crystal	case	theory	remark	result
bare tungsten(110)	reaction Mo(NtBu)2(NMe2)2 → Mo(NtBu)2(NMe2)* + NMe2* (Mo(NtBu)2(NMe2)2 = bis(tert-butylimido)bis(dimethylamido)molybdenum) at a full inhibitor layer of bis(dimethylamino)dimethylsilane (bound by SiMe2(NMe2)2 → SiC4H12N* + C2H6N*; 1.3 per nm²), less one molecule per cell,, cell footprint 1.48 nm²	r²SCAN+rVV10	an unconfirmed saddle; the inhibitors move aside, over an unknown barrier	reacting Mo-N distance at the transition state 3.26 Å; reacting Mo-W distance at the transition state 2.75 Å; reacting N-W distance at the transition state 2.09 Å
amorphous Al2O3 film surface with an areal OH density of 7.2/nm²	reaction [C6H4N3]* + Mo(CO)6 → [C6H4N3]Mo(CO)5* + CO at a full inhibitor layer of benzotriazole (bound by benzotriazole + OH* → C6H4N3* + H2O; 3.6 per nm²), cell footprint 1.11 nm²	r²SCAN+rVV10	one patch of a glass that a learned potential made; the slab has a lower form	reacting Mo-N distance at the transition state 2.91 Å; reacting Mo-C distance at the transition state 2.89 Å